- Chevrel-phase TlMo6S8: r2SCAN E_f -0.8 eV/atom
- HfTaSe [P4/nmm, no. 129]: optB86b-vdW E_f -0.8 eV/atom